DFT results

DFT (r2SCAN) run on Hf2Nb2C3 (space group C2/m), (001) surface, 5.3 Å film finished: average nearest-neighbor distance = 2.154 angstrom, extent of the slab's atomic coordinates along the surface normal = 3.595 angstrom, minimum atomic pair distance r_min = 2.066 angstrom
DFT (r2SCAN) run on MoNb2Hf (space group P4/mmm, No. 123), (110) surface, 4.6 Å thick film finished: average nearest-neighbor distance = 2.625 angstrom, extent of the slab's atomic coordinates along the surface normal = 2.081 angstrom, minimum atomic pair distance r_min = 2.555 angstrom
DFT (r2SCAN) run on InMoHf2 (space group P4/mmm, No. 123), (110) surface, 7.2 Å thick film finished: average nearest-neighbor distance = 2.851 angstrom, extent of the slab's atomic coordinates along the surface normal = 5.281 angstrom, minimum atomic pair distance r_min = 2.777 angstrom
DFT (r2SCAN) run on Pt5B2 (space group C2/c), (110) surface, 9.0 Å film finished: average nearest-neighbor distance = 2.092 angstrom, extent of the slab's atomic coordinates along the surface normal = 7.534 angstrom, minimum atomic pair distance r_min = 2.015 angstrom